According to DFT (PBEsol), CuAu3Li16 (#87) has a volume per atom of 16 A^3/atom.
At the DFT (LDA) level, Pb substituting for Mg in MgAl2O4 spinel (site fraction 1/8) (remark: doubtful: it includes the strain energy of another functional's geometry) shows a substitutional energy of 6.3 eV.
At the DFT (r2SCAN) level, a neutral Ba vacancy (site 2 of 2) in Ba6NO3F2 (C2/m) (36-atom cell) shows a DOS near E_F (about ±0.4 eV) of 0.138 states/eV per atom.
According to DFT (r2SCAN), Rh16Al15Sb (#225) has a lattice parameter a of 11.99 Å.